Computed values

We ran DFT-PBE on Cs$_2$Pt$_3$Se$_4$ [Fmmm, No. 69] and found that its magnetization M is 0.00 Bohr magnetons per atom.
We ran DFT (r2SCAN) on TiPdAs [P$\bar{6}$2m, No. 189] and found that its K$_0$ is 151 GPa.